Cd5S4Te [P3m1, No. 156]
functional: MACE-MPA-0 (machine-learned potential)
lowest q = 0 optical phonon frequency ν_opt (minus sign if imaginary): 14.19 cm⁻¹

SrCa2Te3 [P-3m1, No. 164]
functional: PBEsol
lowest q = 0 optical phonon frequency ν_opt (minus sign if imaginary): 68.84 cm⁻¹
average ε∞: 6.670
coefficient of linear expansion at room temperature averaged over the three principal axes: 15.14 ppm/°C
in-plane (⊥ c) coefficient of linear thermal expansion at room temperature: 15.34 ppm/°C
c-axis coefficient of thermal expansion (CTE) at room temperature: 14.72 ppm/°C
mode-averaged Grüneisen parameter at room temperature: 1.437